La8As3NSe4 (space group R-3m)
functional: r2SCAN+rVV10
lightness in the CIE L*a*b* color space: 54
CIELAB a*: -9
CIE 1976 b* coordinate: -7
CIELAB chroma C*: 11